First-principles data

We ran r2SCAN on r2SCAN+rVV10 geometries on a surface O atom (bonded to 3 Hf, and to Al of the adsorbate; 3.1 Å below the adsorbate-free surface's top heavy atom) beside intact adsorbed AlEt3 on amorphous HfO2 with 6.7 F atoms/nm² (adsorbate coverage of 0.84 per nm²) (remark: one small patch, and a learned potential made the glass; the surface is metastable, as it has a lower form) and found that its Bader charge of O (ground state) is -1.47 e and its Bader charge of O (with the core hole, counting its charge) is -0.89 e.
We ran rev-vdW-DF2 on Ag_2 on β-Si3N4(10-10) (4.5 NH2 nm⁻² and 4.5 NH nm⁻²) (no chemical reaction with the support) (remark: the same calculation in r2SCAN+rVV10 missed its lab check; may include a change of the surface itself) and found that its energy of the heaped or upright form less the flat-lying form is 0.37 eV.
We ran ωB97M-V/SMD//B3LYP-D4 on the second transition state in the aqueous cleavage of the Si-O bond of Si(OH)3-OGe(OH)3 (a cluster model of SiGe's oxide) by water (helped by NH3) (3 further explicit waters, etchant at 1 mol/L, associative path; at this point: Si-O breaks) and found that its Si-O Wiberg bond order (bond to the leaving group) is 0.21, its intrinsic atomic orbital charge on the central Si is 1.90 e and its intrinsic atomic orbital charge on the leaving O is -1.00 e.
We ran HSE06 at r2SCAN's lattice on the hydrogen-hydrogen pair (H_{i}–H_{i}) in rhombohedral LaAlO3 (C_i-symmetric center with net charge 0) and found that its bond length H-H (at the defect) is 0.756 Å.
When the niobium–vacancy pair (NbTi–VTi) in alpha-Ti in P6_3/mmc (in the lowest-energy configuration along its migration path) is calculated with PBEsol (remark: a rival form or path lies close; this method missed its lab check), the lowest principal value of the elastic dipole (positive if it expands the crystal) is -4.6 eV, the middle principal value of the elastic dipole (positive if it expands the crystal) is -4.6 eV and the highest principal value of the elastic dipole (positive if it expands the crystal) is -3.6 eV.
We ran rev-vdW-DF2 on NH3* dissociation to NH2* + H* on Br/Mo(321) with 7.2 Br atoms/nm² (1.11 nm² surface supercell) (remark: this method missed its lab check on clean surfaces' barriers) and found that its activation barrier from the adsorbed reactant is 0.87 eV, its reverse activation barrier from the separately adsorbed products is 1.74 eV and its energy of the transition state less that on the clean surface, both relative to the gas is 0.34 eV.
When tetragonal-phase ZrO2 (P42/nmc) with substitutional carbon on 1.56% of the anion sublattice and 1.56% of oxygen sites left empty as compensating vacancies (relaxed lattice, Zr32CO62 simulation cell) is calculated with HSE06 (remark: not checked against measurements), the shortest edge of the pseudocubic cell is 5.085 Å, the middle edge of the pseudocubic cell is 5.085 Å and the longest edge of the pseudocubic cell is 5.178 Å.
We ran r2SCAN on interstitial Ta in wurtzite BeO in P63mc (remark: the spin is unsure; a lower state may be missing; the guest may have taken a host atom's site; this charge state isn't settled) and found that its local moment on the Ta atom (charge +4, in its PAW sphere) is 0.53 μB, its local moment on the Ta atom (charge +3, in its PAW sphere) is 1.16 μB and its local moment on the Ta atom (charge +1, in its PAW sphere) is 1.22 μB.